Calculated properties

## BaCd2O3 [Immm]
r2SCAN results
volume: 16.0 Å³ per atom

## D022 VAl3 [I4/mmm]
r2SCAN results
volume: 14.4 Å³ per atom